orthorhombic Y3Rh2Zn9 (No. 71); r2SCAN; average volume per atom: 17.2 Å^3/atom
K3Gd(BO3)2 (Pnnm); r2SCAN; average volume per atom: 15.0 Å^3/atom
monoclinic Rb2ScPu3O12 (No. 12); r2SCAN+U; average volume per atom: 17.8 Å^3/atom
monoclinic MnPd4Pt (No. 10); r2SCAN; average volume per atom: 14.9 Å^3/atom
monoclinic CsUTe2F (No. 11); r2SCAN+rVV10; average volume per atom: 36.5 Å^3/atom
TaPd2Cu2 (C2/m); r2SCAN; average volume per atom: 14.0 Å^3/atom
trigonal CsFePdF6 (No. 149); r2SCAN+U; average volume per atom: 19.2 Å^3/atom
monoclinic Sr2Cr(CO3)F5 (No. 14); r2SCAN+U; average volume per atom: 13.3 Å^3/atom